Within PBEsol on r²SCAN+rVV10 geometries, rutile TiO2 with 1 Ti replaced by Sc and 1 by P in a supercell of 16 formula units (lowest-energy arrangement found, fully relaxed cell, space group Fmm2, axes of the ideal rutile cell with a ≤ b) (remark: not checked against measurements) is found to have an a-axis Born effective charge averaged over the Sc atoms of 4.25 e, a bb component of the Born effective charge tensor averaged over Sc sites of 4.25 e, a site-averaged BEC of Sc along c of 5.10 e, an a-axis Born effective charge averaged over the O atoms of -2.98 e, a bb component of the Born effective charge tensor averaged over O sites of -2.98 e and a site-averaged BEC of O along c of -3.61 e.